Computed values

With r2SCAN+rVV10, we obtain for the reaction O-H* + HfCp(NMe2)3 → O-Hf(C5H5)(NMe2)2* + HNMe2 (HfCp(NMe2)3 = (cyclopentadienyl)tris(dimethylamido)hafnium) on methylated amorphous SiO2 (a model of SiOCH), with 2.8 Si-CH3 and 1.4 OH per nm² (1.45 nm² cell) (remark: this method missed its lab check on barriers; one patch of a glass that a learned potential made; the slab may have a lower form) a surface reaction barrier starting from the adsorbed state of 0.13 eV and a ΔE‡ relative to the separated reactants of -0.88 eV.

Calculations on a single Mo adatom on Mo(110) with Ru in a quarter of its top layer with GGA-PBEsol (remark: not checked against measurements; the added element's arrangement is assumed) yield a lowest-barrier direction's hop activation energy of 0.965 eV.